crystal; space group; system; functional; remark; orientationally averaged specific residual resistivity (dilute limit) [μΩ cm per at.%]; residual resistivity increase per at.% of defects along [100], dilute limit [μΩ cm per at.%]; residual resistivity increase per at.% of defects along [001], dilute limit [μΩ cm per at.%]
tetragonal W5Si3; I4/mcm, tetragonal; off-center O on the W site, W-16k site; r2SCAN + defect scattering theory; "not checked against measurements; spin-orbit coupling would change it"; 53.9; 52.7; 56.1